Interstitial W in NbC (space group Fm-3m) was studied in RPBE on r2SCAN geometries (remark: not checked against measurements; the ideal crystal is unstable in this method), where its dissolution energy of W, referenced to bulk W equals 9.87 eV. Within r²SCAN, a gold dopant on an aluminum site (Au_Al) in Al3Sc (space group Pm-3m, no. 221) (rich limits set by the pure elements or spontaneous vacancies, ignoring other compounds) (remark: not checked against measurements) is found to have a solution energy of Au under Al-rich conditions, relative to bulk Au of -0.73 eV and a solution energy of Au under Sc-rich conditions, relative to bulk Au of -1.38 eV. Within PBEsol on r2SCAN geometries, an extra Cu atom in amorphous TeO2 (charge +2, Fermi level at mid-gap, mean over cells' lowest sites) (remark: not checked against measurements; a learned potential made the glass) is found to have an E_sol (ref. bulk Cu) of 0.85 eV and a solution energy with a gas-phase Cu atom as reference of -3.22 eV. One CO molecule in amorphous SiBCN with 8% H (modelled as Si28B24N54C8H10) (at one cell's lowest site, centred 2.71 Å from the nearest atom of the undisturbed glass, closest contact C to H 2.39 Å) was studied in rev-vdW-DF2 on r2SCAN+rVV10 geometries (remark: not checked against measurements; the glass is a bond-switching model; for the intact gas, which may also react with the glass), where its binding energy of the dissolved species in the host (free gas as zero, negative if bound) equals -0.26 eV. interstitial Ru in a-SiCN:H with 21 at.% H (charge +2, Fermi level at mid-gap, mean over cells' lowest sites) was studied in r2SCAN+rVV10 on r2SCAN geometries (remark: not checked against measurements; the glass is a bond-switching model; charge or spin leaves the guest in some cells; the guest binds to a flaw of the glass in some cells; the glass settled further in some cells), where its E_sol (ref. bulk Ru) equals 3.10 eV and its solution energy with a gas-phase Ru atom as reference equals -3.58 eV. One CO2 molecule in organosilicate glass (SiCOH) with one methyl group to each Si (modelled as Si22C22O33H66) (at one cell's lowest site, centred 2.37 Å from the nearest atom of the undisturbed glass, closest contact O to H 2.54 Å) was studied in r2SCAN on r2SCAN+rVV10 geometries (remark: not checked against measurements; the glass is a bond-switching model), where its binding energy of the dissolved species in the host (free gas as zero, negative if bound) equals -0.06 eV. Within r²SCAN, N bound to the Al vacancy in AuAl2 (space group Fm-3m, no. 225) (N next to 4 Al, one Au atom moved from its own site to a site of Al, including the vacancy's formation, N taken from N2 gas, removed Al referred to the pure element) (remark: not checked against measurements) is found to have a solution energy E_sol excluding zero-point energy of 1.95 eV and a dissolution energy including zero-point vibrational energy of 1.96 eV. Within r²SCAN, a single Sn interstitial in amorphous SiOₓ, x = 1.5 (charge 0, mean over cells' lowest sites) (remark: not checked against measurements; the glass is a bond-switching model) is found to have an E_sol (ref. bulk Sn) of 2.37 eV and a solution energy with a gas-phase Sn atom as reference of -0.76 eV.